{"compound": "Cu2B2S2TeSe", "space_group": "C2", "method": "PBEsol+D3(BJ)", "remark": "doubtful: it includes the strain energy of another functional's geometry", "formation enthalpy [eV per atom]": -0.16}